Simulation summary

Calculations on bis(ethylcyclopentadienyl)ruthenium adsorbed on a full inhibitor layer of pivalic acid (bound by tBuCOOH + OH* → C5H9O2* + H2O; 2.8 per nm²) on amorphous SiO2 surface with an OH density of 4.1 nm⁻² (slab cell with a surface area of 1.45 nm²) with ωB97M-V//r2SCAN+rVV10 (remark: not checked against measurements; one patch of a glass that a learned potential made; the slab has a lower form) yield an E_ads of the molecule (negative = bound) of -0.81 eV.
Calculations on tetrakis(dimethylamido)zirconium adsorbed on a full inhibitor layer of acetylacetone (enol) (bound by Hacac → C5H7O2* + ½ H2; 2.7 per nm²), less one molecule per cell, on bare W(110) (1.48 nm² cell) with rev-vdW-DF2//r2SCAN+rVV10 (remark: not checked against measurements) yield an E_ads of the molecule (negative = bound) of -0.58 eV.
With rev-vdW-DF2//r2SCAN+rVV10, we obtain for dicarbonyl(cyclopentadienyl)(ethyl)ruthenium adsorbed on clean (0001) surface of ruthenium (slab cell with a surface area of 1.01 nm²) (remark: this method missed its lab check on desorption) an E_ads of the molecule (negative = bound) of -2.72 eV.
With optB88-vdW//r2SCAN+rVV10, we obtain for tetrakis(dimethylamido)hafnium adsorbed on a full inhibitor layer of bis(dimethylamino)dimethylsilane (bound by SiMe2(NMe2)2 + H* → SiC4H12N* + C2H7N; 2.0 per nm²) on β-Si3N4(0001) surface with OH and NH densities of 6.0 and 6.0 nm⁻², respectively (slab cell with a surface area of 1.50 nm²) (remark: not checked against measurements; the slab has a lower form) an E_ads of the molecule (negative = bound) of -0.80 eV.
Calculations on (cyclopentadienyl)tris(dimethylamido)hafnium adsorbed on a full inhibitor layer of pyrrole (bound by pyrrole + OH* → C4H4N* + H2O; 3.3 per nm²) on amorphous HfO2 surface with an OH density of 6.7 nm⁻² (slab cell with a surface area of 1.19 nm²) with optB88-vdW//r2SCAN+rVV10 (remark: not checked against measurements; one patch of a glass that a learned potential made) yield an E_ads of the molecule (negative = bound) of -1.27 eV.